formula, system, method, remark, smallest bond length between O of the adsorbate and Rh of the surface [angstrom], smallest bond length between C of the adsorbate and Rh of the surface [angstrom], "r_max(O–C), adsorbate-internal bonds [angstrom]", O–H bond distance in the adsorbate [angstrom]
COOH on Rh(211) with 5.6 preadsorbed Cl atoms per nm², cell cross-section 1.07 nm^2, rev-vdW-DF2, "the layer rearranges into a higher form than its reference, and a lower one may exist", 2.15, 1.98, 1.32, 0.98